1. Li$_{4}$CoMn$_{3}$(PO$_{4}$)$_{4}$ [Pm]: r2SCAN+U net magnetic moment μ 0.1 Bohr magnetons per atom
2. NaLuCl$_{4}$ [Pbcn]: HSE06 hybrid DFT net magnetic moment μ 0.0 Bohr magnetons per atom